First-principles data

compound, symmetry, system, theory, remark, ionization energy [eV], observed
CdZnO2, -, "(11-20) film, about 8 Å thick (on the ordered crystal's own axes), with Mg for the outermost Cd", DFT-LDA, -, 5.79, -
diamond cubic silicon, Fd3̄m, "(001)-oriented surface, 9.6 Å thick hydrogen-passivated film", GGA-PBE, -, 5.11, -
gadolinium chloride, P6₃/m, "(0001)-oriented surface, thickness t = 6.1 Å", GGA-PBE, -, 7.11, -
LaYGeI₂, R3m, "atomically thin sheet, number of layers: 2", revPBE, doubtful, 4.69, -
Al₂TeSe, -, atomically thin sheet, GGA-PBE, doubtful, 5.20, -
copper(I) iodide, P3m1, "atomically thin sheet, number of layers: 3", PBEsol+D3(BJ), -, 4.75, CuI (F-43m): ionisation energy = 5.2 eV
CdZnTe₂, P3m1, "(112̄0)-oriented surface, thickness t = 9.0 Å", HSE06@PBE, -, 5.86, -
Si₃As₃N, P6₃/m, "(0001)-oriented surface, thickness t = 7.7 Å", r2SCAN meta-GGA, -, 4.98, -
silica, -, "film, in (001) orientation,, ~9 Å thick, outermost O replaced by Se", PBE0@PBE, -, 7.62, -
ScGe2SbSe5, P3m1, "sheet, 1 layer", DFT-LDA, doubtful, 5.17, -
Ga2AlSb3, P3m1, "(11-20) surface, 8.6 Å film", GGA-PBE, -, 4.63, -
GaAlO₃, R3c, "(112̄0)-oriented surface, thickness t = 9.8 Å", GGA-PBEsol, -, 7.11, -
monoclinic InGaO₃, -, "(001)-oriented surface, thickness t = 17.9 Å", GGA-PBE, -, 6.44, -
In₅NP₂As₂, R3m, "(112̄0)-oriented surface, thickness t = 4.2 Å", GGA-PBE, -, 5.32, -
chalcopyrite GaAlP₂, -, "(110)-oriented surface, thickness t = 7.7 Å", GGA-PBEsol, -, 5.59, -
Janus SnSSe, P3m1, "atomically thin sheet, number of layers: 3", PBE+D3(BJ), doubtful, 6.36, -
AlB₂N₂P, Imm2, "(100)-oriented surface, thickness t = 6.7 Å", GGA-PBEsol, -, 4.19, -
wurtzite mercury telluride, -, "(101̄0)-oriented surface, thickness t = 12.0 Å", PBEsol+D3, -, 4.97, HgTe (F-43m): ionisation energy = 5.5 eV (photoelectric threshold)
Li2NbBiO6, R-3, "(11-20) surface, 5.2 Å film", GGA-PBEsol, -, 6.76, -
1T-hafnium diselenide, -, "atomically thin sheet, number of layers: 4", GGA-PBE, -, 5.46, -
SnPtS2Se2, P2/m, "sheet, 2 layers", HSE06@PBE, -, 6.38, -
Sc₃In₂N₅, Immm, "(010)-oriented surface, thickness t = 6.9 Å", RPBE, -, 3.81, -
Al₃In₃Se₄S₂, -, atomically thin sheet, PBEsol+D3(BJ), doubtful, 6.10, -
CdHgSeTe, R3m, "(112̄0)-oriented surface, thickness t = 8.9 Å", PBE+D3, -, 5.23, -